Computed values

According to PET-OMat, on slabs that it relaxed and DFT didn't, Sr2Zn2O2SeS (P3m1) has a ⟨γ⟩_Wulff (MLIP-only slab relaxation) of 0.57 J m-2, a fraction of the equilibrium crystal shape covered by its dominant {hkl} family, from slabs relaxed only with a machine-learning potential of 59 %, an equilibrium morphology flatness (slabs optimized with a machine-learning force field alone) of 1, an elongation ratio of the Wulff construction (ML-potential-relaxed slabs, no DFT relaxation) of 2.22 and an equilibrium morphology sphericity from slabs optimized solely with a machine learning force field of 0.87.